Simulation summary

When NiSi64 [R-3m, No. 166] is calculated with HSE06, the theoretical E_gap is 0.9 eV. We ran r²SCAN+rVV10 on Cs2PdAuBr6 [I4/mmm] and found that its ε1 at 633 nm is -1.4 and its ε2 at 633 nm is 3.1.